trigonal yttrium silver tin chloride YAgSnCl6 in P-31c by r2SCAN+rVV10 -> V/N 27 Å³ per atom
monoclinic rubidium thallium molybdenum chloride RbTl2MoCl8 in P2/m by r2SCAN+U+rVV10 -> V/N 28 Å³ per atom
orthorhombic sodium calcium zinc arsenide Na2CaZnAs2 in Pmc2_1 by r2SCAN -> V/N 22 Å³ per atom
trigonal rubidium calcium erbium bromide RbCaErBr6 in P-31c by r2SCAN+rVV10 -> V/N 37 Å³ per atom